HISS+SOC gives Ni2CuTe4S2 [Cm] (remark: doubtful: it includes the strain energy of another functional's geometry) an alloy formation enthalpy from the C2/m parent compounds Ni2CuTe6 and Ni2CuS6 of 79.04 meV atom⁻¹. HSE06+D3(BJ) predicts that Ni2CuTeS5 [Cm] (remark: doubtful: the cell and its end members may not have kept one structure) has an alloy formation enthalpy from the C2/m parent compounds Ni2CuTe6 and Ni2CuS6 of 96.54 meV atom⁻¹.